Computed values

Hf₄CuP [P4/mcc, #124] by r2SCAN meta-GGA -> colour CIELAB (L*) 79, colour CIELAB (a*) -1, colour CIELAB (b*) 2, colour CIELAB (C*) 2
Rb₃K₃FeBr₈ [C2/m, #12] by r²SCAN+U+rVV10 -> volume 38.0 Å³ per atom
Sr3Fe2ScO9 [P-3m1] by r²SCAN+U -> absorption of a small sphere in water (400 to 700 nm) 13 μm²/μm³, absorption of a small sphere in water (700 to 1350 nm) 12 μm²/μm³
LaPtAl₅ [P4/mmm, #123] by r2SCAN meta-GGA -> bulk modulus 92 GPa
Yb₂Pt [Pnma, #62] by r2SCAN meta-GGA -> permittivity at 633 nm (ε1) -1.2, permittivity at 633 nm (ε2) 22
Ba4N [P-1] by r²SCAN+rVV10 -> mean Bader basin volume (Ba) 54.5 Å³, mean Bader basin volume (N) 23.3 Å³
Ra3Ta2O8 [R-3m] by r2SCAN meta-GGA -> electron density of states mass 0.38 m_e, effective density of conduction states at 300 K 6e+18 per cm³, distance to the next conduction band 1.09 eV, hole mass 6.8 m_e, hole density of states mass 16 m_e, effective density of valence states at 300 K 1.7e+21 per cm³
NaLiRhF₅ [C2/c, #15] by r2SCAN meta-GGA -> distance to the next valence band 0.06 eV